Cs₃In₂F₉ (P-3m1) by r2SCAN meta-GGA → mean atoms-in-molecules (AIM) charge on Cs 0.93 e, mean atoms-in-molecules (AIM) charge on In 2.16 e, mean atoms-in-molecules (AIM) charge on F -0.79 e
ScZr₁₄Ti (Amm2) by r2SCAN meta-GGA → mean atoms-in-molecules (AIM) charge on Sc 1.22 e, mean atoms-in-molecules (AIM) charge on Zr -0.05 e, mean atoms-in-molecules (AIM) charge on Ti -0.56 e
Ca₄Zn (P-42₁c) by r2SCAN meta-GGA → mean atoms-in-molecules (AIM) charge on Ca 0.94 e, mean atoms-in-molecules (AIM) charge on Zn -3.36 e
HfNbSn (P4/nmm) by r2SCAN meta-GGA → mean atoms-in-molecules (AIM) charge on Hf 1.25 e, mean atoms-in-molecules (AIM) charge on Nb 0.36 e, mean atoms-in-molecules (AIM) charge on Sn -1.61 e